Ti4N in Cmmm, dilute Nb solute
functional: r2SCAN meta-GGA
Nb solution energy E<sub>sol</sub>: 0.29 eV
solution enthalpy ΔH<sub>sol</sub> of Nb at the solid solubility limit: 0.29 eV
ΔV<sub>rel</sub>(Nb): 1.6 Å3

Sc2Zr3N4 in P-3m1, dilute Nb solute
functional: r2SCAN meta-GGA
Nb solution energy E<sub>sol</sub>: 0.40 eV
solution enthalpy ΔH<sub>sol</sub> of Nb at the solid solubility limit: 0.40 eV
ΔV<sub>rel</sub>(Nb): -4.5 Å3

Hf6C2N3 in P-31m, dilute Nb solute
functional: r2SCAN meta-GGA
Nb solution energy E<sub>sol</sub>: 0.43 eV
solution enthalpy ΔH<sub>sol</sub> of Nb at the solid solubility limit: 0.43 eV
ΔV<sub>rel</sub>(Nb): -2.7 Å3